Simulation summary

Crystal & Space group & Functional & Cell volume per atom [Å³/atom] \\
\hline
monoclinic RbPSe$_{2}$F$_{2}$ & C2/c, #15 & r²SCAN+rVV10 & 25 \\
orthorhombic LaSnBi & Cmcm, #63 & GGA-PBE & 32 \\
rhombohedral RbAsCl$_{6}$ & R$\bar{3}$, #148 & rev-vdW-DF2 & 26 \\
cubic BiAs & Fm$\bar{3}$m, #225 & r²SCAN+rVV10 & 26 \\